formula & symmetry & system & theory & result \\
\hline
rubidium calcium europium antimonide Rb$_{2}$CaEuSb$_{2}$ & P$\bar{4}$m2 & at 300 K & r2SCAN+rVV10 & lattice thermal conductivity along the a axis within a single 100 nm grain 0.84 W/(m K); intragranular κ$_{lat}$ along the b axis (grain size 100 nm) 0.84 W/(m K); lattice thermal conductivity along the c axis within a single 100 nm grain 0.56 W/(m K) \\
barium copper scandium sulfide BaCuScS$_{3}$ & Cmcm & - & r2SCAN & explicit (electron-phonon) part of the temperature derivative of the energy gap at 300 K -0.24 meV/K; fixed-lattice el-ph contribution to ΔE$_{g}$(ZPR) -112 meV; phonon-induced band gap shift at 300 K (fixed lattice, including zero-point motion) -152 meV \\
silver titanium sulfide AgTi$_{3}$S$_{6}$ & P$\bar{3}$1c & - & r2SCAN & plasma frequency along the a axis 2.6 eV; ħω_p,c 1.2 eV \\
cuprostibite (Cu$_{2}$Sb) & - & - & PBEsol+SOC & maximum phonon energy 27 meV \\
InSiTe$_{3}$ & P$\bar{3}$1m & at 600 K & r2SCAN+rVV10 & median velocity of phonons carrying heat along the best-conducting direction 1.6 km/s; median relaxation time of heat-carrying phonons along the highest-κ direction 7.6 ps \\
calcium magnesium phosphide Ca$_{2}$MgP$_{2}$ & Cmc2$_{1}$ & - & r2SCAN & average volume per atom 23.6 Å3/atom \\
Tl2SnF6 & P-3m1 & holes & HSE06+SOC & peak thermoelectric power factor per relaxation time at 300 K 46 ×10¹⁰ W/(m K² s); peak thermoelectric power factor per relaxation time at 600 K 58 ×10¹⁰ W/(m K² s); peak thermoelectric power factor per relaxation time at 900 K 63 ×10¹⁰ W/(m K² s) \\
Rb2CoS2 & Ibam & - & r2SCAN+rVV10 and HSE06 & position of the strongest infrared absorption band 268 cm^-1; intensity of the strongest infrared line 440 km/mol; IR intensity summed over all modes 927 km/mol; highest longitudinal-optic (LO) polar mode frequency 331 cm^-1 \\
BaTaO$_{2}$N & P4/mmm & - & HSE06+SOC & σ/τ (undoped, 900 K) 0.0013 ×10¹⁸ per Ω m s \\
Zr-Rh-Sn compound ZrRhSn & P$\bar{6}$2c & - & r2SCAN & pressure coefficient of the highest-frequency mode 2.9 cm-1/GPa; Grüneisen parameter γ$_{i}$ of the highest-wavenumber mode 1.83; minimum mode Grüneisen parameter for frequencies at or above 50 cm-1 1.4; B 153 GPa \\
Sc$_{2}$P$_{3}$N$_{7}$ & P$\bar{4}$2$_{1}$m & at 300 K & r2SCAN & percentage ratio of third-order to harmonic forces under classical thermal sampling 11; 100 × τ$_{4ph}$⁻¹/τ$_{total}$⁻¹ for heat-carrying modes 9; wave-like tunneling share of κ$_{L}$ in percent 7 \\
copper cobalt tin sulfide CuCoSnS$_{4}$ & Imma & at 600 K & r2SCAN & phonon frequency at which cumulative κ$_{lat}$ reaches 50% of the total 46 cm^-1; phonon frequency at which cumulative κ$_{lat}$ reaches 90% of the total 130 cm^-1 \\
hexagonal Pr$_{2}$O$_{3}$ & - & - & r2SCAN & position of the strongest infrared absorption band 199 cm^-1; intensity of the strongest infrared line 1830 km/mol; IR intensity summed over all modes 4456 km/mol; highest longitudinal-optic (LO) polar mode frequency 582 cm^-1 \\
CaGa$_{2}$As$_{2}$O$_{7}$ & R32 & - & r2SCAN & ε(0) 9.5 \\
Nd$_{3}$Si$_{2}$O$_{8}$Cl & Pnma & at 300 K & r2SCAN & percentage ratio of third-order to harmonic forces under classical thermal sampling 14; 100 × τ$_{4ph}$⁻¹/τ$_{total}$⁻¹ for heat-carrying modes 4; wave-like tunneling share of κ$_{L}$ in percent 8 \\
fergusonite terbium tantalate & - & - & r2SCAN & vibrational Helmholtz free energy at 50 K 67 meV/atom; vibrational Helmholtz free energy at 100 K 65 meV/atom; vibrational Helmholtz free energy at 200 K 55 meV/atom; vibrational Helmholtz free energy at 298 K 38 meV/atom; vibrational Helmholtz free energy at 600 K -50 meV/atom; vibrational Helmholtz free energy at 1000 K -223 meV/atom \\